First-principles data

SrCoAl4 (0 4 1) (space group Cmcm), spin polarization neglected; r2SCAN meta-GGA (remark: perhaps lowered by a distortion); E_surf: 0.97 J/m^2
MgAlSbTe (1 0 0) (space group Pmn21); r²SCAN+rVV10; E_surf: 0.60 J/m^2
KThPt4 (1 0 0) (space group F-43m), alternate slab termination; r2SCAN meta-GGA; E_surf: 1.15 J/m^2
Lu2Mg2Si2Te (space group R-3m), (01-15) surface; r²SCAN+rVV10; E_surf: 0.82 J/m^2
Ti5Sn2O12 (space group P21/m), (100) surface; r²SCAN+U+rVV10; E_surf: 0.06 J/m^2
Ca7Sc2O10 (1 2 0) (space group P-1); r2SCAN meta-GGA; E_surf: 0.80 J/m^2
Ga28As6P21N (10-10) (space group R3); r2SCAN meta-GGA (remark: may be polar); E_surf: 1.08 J/m^2
Mn4ZnC2 (3 0 1) (space group Pnma); r2SCAN meta-GGA; E_surf: 1.79 J/m^2
Y2C2Te (1 1 2) (space group Cmcm); r²SCAN+rVV10; E_surf: 1.12 J/m^2
Ag5Al (0001) (space group P-62m); r2SCAN meta-GGA; E_surf: 0.97 J/m^2
Zr35N36 (10-11) (space group P-6m2); r2SCAN meta-GGA; E_surf: 2.13 J/m^2
Y3Pd2 (2 1 1) (space group P4/mbm); r2SCAN meta-GGA; E_surf: 1.13 J/m^2